Compound  Space group  Functional  PBEsol energy gap between non-f states at the valency found in the Hubbard-I limit [eV]
YbRhH3  Pm-3m  DFT-PBEsol  0.0